| compound | space group | case | functional | remark | transition level above valence band (0/-1) [eV] | transition level below conduction band (0/-1) [eV] |
|---|---|---|---|---|---|---|
| KAsF6 | R-3m | Ge on As's site | HSE06 | further charges may be stable | 2.02 | 5.94 |